DFT results

compound	system	method	isotropic hyperfine parameter a for ¹¹B [MHz]	b(¹¹B) (A∥ = a + 2b) [MHz]	nuclear quadrupole coupling constant of ¹¹B [MHz]	integrated spin magnetization in the atom's Voronoi volume [electrons]
cubic BN	carbon–oxygen defect pair (CB–ON), charge -1, spin 1/2, about Cs symmetry, nucleus: B with 4 N at 1.55 to 1.61 Å, 2.6 Å from the atom with the most spin, mean of 2 alike	DD-PBE0 on HSE06 geometries	19.7	2.21	0.43	0.017